First-principles data

We ran r2SCAN+U on barium manganese oxide (Ba₆Mn₅O₁₅) (R32) and found that its first-neighbor distance r(Mn–O) is 1.84 Å and its first-neighbor distance r(Ba–O) is 2.61 Å.
We ran r2SCAN meta-GGA on the Hf-Ta-W compound HfTaW (Imma) and found that its interband part of Im ε(ω) at a photon energy of 0.5 eV is 50, its interband part of Im ε(ω) at a photon energy of 0.75 eV is 40, its interband part of Im ε(ω) at a photon energy of 1 eV is 36, its interband part of Im ε(ω) at a photon energy of 1.25 eV is 33, its interband part of Im ε(ω) at a photon energy of 1.5 eV is 26 and its interband part of Im ε(ω) at a photon energy of 2 eV is 27.
We ran r2SCAN+rVV10 on C₁₄H₂₀N₂NaO₂P (Cc) and found that its average partial charge on sodium by Bader partitioning is 0.88 e, its average partial charge on carbon by Bader partitioning is 0.18 e, its average partial charge on phosphorus by Bader partitioning is 1.62 e, its average partial charge on oxygen by Bader partitioning is -1.12 e, its average partial charge on nitrogen by Bader partitioning is -1.65 e and its average partial charge on hydrogen by Bader partitioning is 0.03 e.
When Sr₆As₃F (Cmc2₁) is calculated with r2SCAN+rVV10, the magnetic polarization J is 0.063 T and the spin polarization at EF is 73 %.